Q: What does PBEsol give for Ni8PtCo2 (#12)?
A: The density of states within about 0.4 eV of the Fermi level is 1.294 states/eV per atom, the spin polarisation near the Fermi level is -59.94 %, the shear modulus (Hill average) is 110.6 GPa, the Young's modulus (Hill average) is 287.1 GPa, the largest spin moment on one atom is 1.778 μB and the Poisson's ratio (Hill average) is 0.298.

Task: estimate the HSE06 result for a carbon dopant on a phosphorus site in RhCaP (#198) (substituted fraction x = 1/8).
Answer: substitution energy 2.90 eV

Task: estimate the PBEsol result for a neutral Pd vacancy in PdAu2In (P4/mmm) (32-atom cell, from the pure elements).
Answer: formation energy 0.95 eV

Task: estimate the r2SCAN+D3(BJ) result for a two-dimensional crystal of gallium(III) sulfide (#36) (number of layers: 1).
Answer: electron affinity 4.56 eV